Computed values

hybrid DFT (HSE06) run on monoclinic CsNO2 (space group Cm, no. 8) finished: formation energy per atom = -0.93 eV per atom [measured: CsNO2 (cubic, Pm-3m): formation enthalpy -0.9571 eV/atom (298 K)]
DFT-PBEsol run on tetragonal HgCu2SiSe4 (space group I-42m, no. 121) finished: formation energy per atom = -0.28 eV per atom